With HISS, we obtain for trigonal SbGa3N2As2 [P3m1] a calculated band gap of 0.00 eV.

With r2SCAN+D3(BJ), we obtain for triclinic CsRbHOCl [P1] (+0.75% biaxial strain in the (001) plane) a calculated band gap of 3.80 eV.

Calculations on orthorhombic Cu2SiS3 [Cmc2_1] (+2.25% biaxial strain in the (010) plane, other dimensions held) with HISS yield a calculated band gap of 2.80 eV. As measured, unstrained Cu2SiS3 (phase not stated) has a band gap of 2.56 eV.

With HSE, we obtain for tetragonal Ba2SrLa3Ca6 [I4mm] a calculated band gap of 0.00 eV.

With HISS+SOC, we obtain for monoclinic CuPb2As3 [Cc] (+3% biaxial strain in the (010) plane, other dimensions held) a calculated band gap of 0.00 eV.

With r²SCAN, we obtain for tetragonal Mg2HgZn2Se5 [I-4m2] (at 2 GPa) a calculated band gap of 1.51 eV.

With optB86b-vdW, we obtain for monoclinic Ag2HgSiSe3Te [Cm] (-0.75% biaxial strain in the (001) plane) a calculated band gap of 0.00 eV.

With vdW-DF-cx, we obtain for orthorhombic ZrNb2C [Cmmm] a calculated band gap of 0.00 eV.

With rSCAN, we obtain for hexagonal VAl2 [P6/mmm] a calculated band gap of 0.00 eV.

Calculations on monoclinic ZrTiTe4 [P2/m] (+3.6% shear strain between [010] and [100]) with HSE06+D3(BJ) yield a calculated band gap of 0.00 eV.

With GGA-PBEsol, we obtain for tetragonal Cu2PS4 [I-42m] (+2.4% biaxial strain in the (001) plane, other dimensions held) a calculated band gap of 0.00 eV.

With HSE, we obtain for orthorhombic TiCuB [Cmcm] (-2.25% biaxial strain in the (001) plane, other dimensions held) a calculated band gap of 0.00 eV.

With HISS, we obtain for tetragonal AuCuSc2Te4 [I-42m] (on the lattice of AuCuIn2Te4) a calculated band gap of 1.89 eV.

Calculations on In [I4/mmm] (+3% biaxial strain in the (100) plane) with HISS yield a calculated band gap of 0.00 eV. Experimentally, unstrained In (I4/mmm) has a band gap of 0 eV (a metal, no gap).

Calculations on orthorhombic NbSb2 [Immm] with HSEsol+SOC yield a calculated band gap of 0.00 eV.

With HSE, we obtain for monoclinic YCuAg [C2/m] a calculated band gap of 0.00 eV.